First-principles data

Q: What does RPBE//r²SCAN+rVV10 give for a neutral S atom on Ge's site in Ge(110) surface with Cl termination (1.36 nm² surface cell) (remark: r2SCAN+rVV10 missed its lab check; includes a rearrangement of the surface; includes the strain of a crowded layer)?
A: The segregation energy from the sixth atomic layer to the second atomic layer (negative if favourable) is -1.34 eV and the segregation energy from the sixth atomic layer to the fourth atomic layer (negative if favourable) is -0.25 eV.